Computed values

DFT (LDA) gives TaVW2 (Imm2) (on the lattice of TaNbW2) a density of states within about 0.2 eV of the Fermi level of 0.856 states/eV per atom and a mean Fermi velocity of 4.472 10⁵ m/s.

DFT-PBEsol gives Au2ZrHf (No. 99) a density of states within about 0.2 eV of the Fermi level of 0.510 states/eV per atom, a mean Fermi velocity of 4.752 10⁵ m/s, a shear modulus (Hill average) of 66.72 GPa, a Young's modulus (Hill average) of 174.4 GPa, an elastic constant C11 of 201.6 GPa and an elastic constant C12 of 126.7 GPa.

vdW-DF-C09 predicts that CaLaIrCu (Amm2) has a density of states within about 0.2 eV of the Fermi level of 0.560 states/eV per atom and a mean Fermi velocity of 4.139 10⁵ m/s.

DFT-HSE06 predicts that CuNi2Fe (No. 123) (lattice parameters set to FePd2Cu values) has a density of states within about 0.2 eV of the Fermi level of 0.385 states/eV per atom, a spin polarisation near the Fermi level of -38.97 % and a largest spin moment on one atom of 3.485 μB.

DFT-r2SCAN gives Si3C (Imm2) (-4.5% biaxial strain in the (001) plane, other dimensions held) a density of states within about 0.2 eV of the Fermi level of 0.171 states/eV per atom, an energy relative to the unstrained cell of 54.45 meV/atom and a mean in-plane stress, positive in tension of -13.64 GPa.

SCAN gives GaZnCa2 (No. 225) (lattice parameters set to Ca2AuGa values) a density of states within about 0.2 eV of the Fermi level of 0.519 states/eV per atom and a mean Fermi velocity of 7.382 10⁵ m/s.

DFT-HSE06 predicts that Sn2Si2CGe3 (No. 38) (external pressure of 2 GPa) has a density of states within about 0.2 eV of the Fermi level of 0.068 states/eV per atom.

r²SCAN+SOC predicts that SnZr2Mg (No. 139) has a density of states within about 0.2 eV of the Fermi level of 0.558 states/eV per atom and a mean Fermi velocity of 4.497 10⁵ m/s.

HSEsol gives CdZr2 (No. 139) a density of states within about 0.2 eV of the Fermi level of 0.593 states/eV per atom and a mean Fermi velocity of 4.042 10⁵ m/s.

DFT-PBEsol gives Zr2Ir3Cd2 (R-3m) (+1.2% uniaxial strain along [1-100]) a density of states within about 0.2 eV of the Fermi level of 0.502 states/eV per atom, an energy relative to the unstrained cell of 1.275 meV/atom and a uniaxial stress, positive in tension of 1.798 GPa.

r²SCAN+D3(BJ) predicts that In3P2As (No. 164) (uniaxial strain ε = +1% along [0001]) has a density of states within about 0.2 eV of the Fermi level of 0.450 states/eV per atom.

SCAN gives HfTi4C4 (No. 87) a density of states within about 0.2 eV of the Fermi level of 0.264 states/eV per atom.

DFT-PBEsol predicts that PtSe (No. 160) (+1% equibiaxial strain in (0001)) has a density of states within about 0.2 eV of the Fermi level of 0.468 states/eV per atom, an energy relative to the unstrained cell of 2.102 meV/atom and a mean in-plane stress, positive in tension of 1.744 GPa.

DFT-r2SCAN gives TiPtAg (P4/nmm) a density of states within about 0.2 eV of the Fermi level of 0.415 states/eV per atom, a Drude plasma energy (mean over directions) of 3.818 eV, a Drude plasma energy (in the basal plane) of 4.137 eV, a Drude plasma energy (along c) of 3.085 eV, a resistivity times mean free path, ρλ (mean over directions) of 16.48 10⁻¹⁶ Ω m² and a resistivity times mean free path, ρλ (in the basal plane) of 14.30 10⁻¹⁶ Ω m².

r²SCAN+rVV10 predicts that TaRuNiCu (Pmmm) has a density of states within about 0.2 eV of the Fermi level of 0.230 states/eV per atom.

DFT-PBEsol predicts that ScLaS2 (No. 160) (lattice parameters set to LaYS2 values) has a density of states within about 0.2 eV of the Fermi level of 0.385 states/eV per atom, a Drude plasma energy (mean over directions) of 2.408 eV, a Drude plasma energy (in the basal plane) of 2.663 eV, a Drude plasma energy (along c) of 1.793 eV, a resistivity times mean free path, ρλ (mean over directions) of 35.65 10⁻¹⁶ Ω m² and a resistivity times mean free path, ρλ (in the basal plane) of 30.40 10⁻¹⁶ Ω m².

DFT-PBEsol predicts that PbSnIn8 (No. 12) ((010) biaxial strain, ε∥ = -2.4%, ε⊥ = 0) has a density of states within about 0.2 eV of the Fermi level of 0.430 states/eV per atom, an energy relative to the unstrained cell of 9.753 meV/atom and a mean in-plane stress, positive in tension of -2.671 GPa.

revTPSS gives SnSi2 (No. 74) (external pressure of 2 GPa) a density of states within about 0.2 eV of the Fermi level of 0.126 states/eV per atom.

DFT-r2SCAN gives Ta3NbRh4In2 (Amm2) (+1.6% biaxial strain in the (010) plane, other dimensions held) a density of states within about 0.2 eV of the Fermi level of 0.703 states/eV per atom, an energy relative to the unstrained cell of 10.17 meV/atom and a mean in-plane stress, positive in tension of 5.753 GPa.

DFT-PBEsol predicts that BaSb2O6 (P4/mmm) (+2% biaxial strain in the (001) plane) has a density of states within about 0.2 eV of the Fermi level of 0.264 states/eV per atom, an energy relative to the unstrained cell of 10.55 meV/atom and a mean in-plane stress, positive in tension of 5.727 GPa.

r²SCAN+D3(BJ) predicts that PdFrO2 (No. 63) has a density of states within about 0.2 eV of the Fermi level of 0.675 states/eV per atom.

MS-PBEl gives Ga4PAsSb2 (No. 160) (external pressure of 6 GPa) a density of states within about 0.2 eV of the Fermi level of 0.019 states/eV per atom.

optB88-vdW predicts that TiNbVW (F-43m) (+1.5% biaxial strain in the (001) plane) has a density of states within about 0.2 eV of the Fermi level of 1.721 states/eV per atom, a mean Fermi velocity of 3.691 10⁵ m/s, an energy relative to the unstrained cell of 5.700 meV/atom and a mean in-plane stress, positive in tension of 3.470 GPa.

DFT-HSE06 predicts that ZrNiCuAl (F-43m) (+1.5% biaxial strain in the (001) plane, other dimensions held) has a density of states within about 0.2 eV of the Fermi level of 0.292 states/eV per atom, a mean Fermi velocity of 5.058 10⁵ m/s, an energy relative to the unstrained cell of 6.341 meV/atom and a mean in-plane stress, positive in tension of 4.536 GPa.